At the RPBE ΔSCF on r2SCAN+rVV10 geometries level, a B atom (in B2H5; bonded to 3 H and B, and to Si and Co of the surface) of reacted B2H6 (split into B2H5 (on Co and Si) and H (on Co)) on bare CoSi2(111) slab whose topmost trilayer is Si–Co–Si (coverage 0.91 × 10¹⁴ cm⁻²) (remark: its lab check passed, but had no case like this; other products may be lower) shows an E_B(B 1s) (E_F = 0, calibrated to one experimental line) of 190.00 eV.
At the r2SCAN+rVV10 level, the reaction La-O + HF → La-F + H-O of one molecule with one La-O bond in LaAlO3 in non-crystalline form (site: one bond selected for low TS energy, length: 2.53 Å, attacked La neighbours: 6 O, leaving O neighbours: 1 Al + 3 La, angles to the bond at O: 96°, 98°, 174°) (remark: this method missed its lab check on reaction energies; a learned potential made the glass; other bonds change too; the search is unsure in glasses with a metal; the molecule falls apart with no barrier; the attacked bond doesn't fully break) shows an energy of reaction from the separated gas molecule and glass, negative when energetically favored of -2.08 eV.
At the optB88-vdW//rev-vdW-DF2 level, SiH3SiH* → SiH3* + SiH* on the Si-terminated (10-11) surface of hexagonal MoSi2 (remark: the same calculation in rev-vdW-DF2 missed its lab check; the surface itself rearranges; an earlier saddle may be higher) shows an activation energy from the adsorbed reactant of 0.44 eV.
According to r2SCAN meta-GGA, interstitial Cu in ZrSiO4 in I41/amd (remark: this charge state isn't settled) has a Bader charge of the Cu atom in charge state -2 of -0.12 e and a Bader charge of the Cu atom in charge state -3 of -0.41 e.
At the rev-vdW-DF2 with HSE06 band edges level, a Rh substitutional on Ti (Rh_Ti) in tetragonal BTO (chemical potentials referenced to the elemental phases) (remark: the perfect host is probably unstable at 0 K; not checked against measurements) shows a midgap formation energy of 7.46 eV and a most stable charge state with the Fermi level at midgap of -1 e.
According to HSE06//r2SCAN+rVV10, the reaction H2O(g) → O(surface) + H2(g) on Si0.5Ge0.5(100)-(2×1), with one H on each dimer atom, after adsorbing 1.6 O per nm² (1.23 nm² cell) (remark: r2SCAN+rVV10 missed its lab check on metals; a rebuilt layer, which a real surface needn't reach; one random arrangement of the alloy) has a ΔE_r averaged over coverage from 0 to this value of -0.87 eV.
According to r2SCAN+rVV10, octylphosphonic acid adsorbed on clean TiN(100) (surface cell area 1.78 nm²) (remark: crowded by its periodic images; the adsorbed molecule has all but reacted) has a change in the cell's dipole moment on adsorption (positive if its positive end points outward) of -0.02 e Å, a Φ(with adsorbate) − Φ(without adsorbate) of 0.01 eV, a zero-point correction to the adsorption energy, ΔE_ZPE of 0.07 eV and an entropy change on adsorption (harmonic approximation, 250 °C, 1 bar) of -284 J/(mol K).
According to HSE06 + Boltzmann transport with a constant mean free path, Mg2Cu3Si in P63/mmc (r2SCAN structure) (remark: the same calculation in r2SCAN missed its lab check; so anisotropic that a polycrystal's value can lie far from the mean) has a Hall carrier density at 295 K from the absolute value of the average Hall coefficient of 4.70 ×10²² cm⁻³ and a carrier Hall mobility normalised to a mean free path of 1 nm at 295 K of 0.883 cm² V⁻¹ s⁻¹.